Computed values

PET-MAD-S 1.6 (machine-learned potential) run on PoGa2Se4 (I4/m, No. 87), (1 0 0)-oriented surface, t_film = 11.3 Å finished: surface energy σ = 0.3 J/m²
rVV10 run on La2GeI2 (R-3m) finished: conduction-band effective mass = 0.39 m_e
DFT-r2SCAN run on FeNiSb6 (C2/m, No. 12), neutral Sb_i, 32-atom supercell, elemental reference states finished: defect formation enthalpy ΔHf = 1.8 eV
HSE06+D3(BJ) run on AsP3 (Pm, No. 6), 2D sheet, 3 layers thick (remark: doubtful) finished: IP = 5.3 eV
DFT-PBEsol run on ordered Sn0.5Ge0.25Si0.25 (P-3m1, No. 164), (10-10)-oriented surface, H-capped slab of thickness 3.7 Å finished: EA = 3.9 eV
DFT-r2SCAN run on LaLuO3 (P3m1), (11-20) surface, 7.5 Å film finished: surface energy σ = 1.2 J/m²
PBEsol+DMFT run on B20 RuGe finished: maximum long-time d-shell magnetic moment in the paramagnetic phase = 0.092 μB, highest instantaneous on-site magnetic moment of the d electrons = 1.448 μB
DFT-HSE06 run on tolovkite (IrSbS) (P213, No. 198), (0 0 1)-oriented surface, t_film = 6.0 Å finished: calculated min. direct gap = 1.004 eV
DD-r2SCANH run on Cs2SrCdCl6 (Fm-3m, No. 225), neutral Sr_i, supercell of 30 atoms (remark: doubtful: the moment doesn't fit the electron count, so bands are partly filled on this k-mesh) finished: calculated largest gap near EF = 5.471 eV, calculated gap between the highest occupied and lowest unoccupied levels = 0.000 eV, total spin moment ms of the cell = 1 μB, largest local magnetic moment (spin contribution) = 0.210 μB
DFT-r2SCAN run on Au4Cu (I4/m, No. 87) (remark: doubtful: it includes the strain energy of another functional's geometry) finished: ΔEf = 0.0 eV per atom
HSE12 run on Cr2Co (I4/mmm, No. 139), (1 0 1)-oriented surface, t_film = 9.4 Å finished: calculated band gap = 0.0 eV
TM run on FePSe (P21/c), (001) surface, 7.9 Å film finished: vacuum work function = 4.9 eV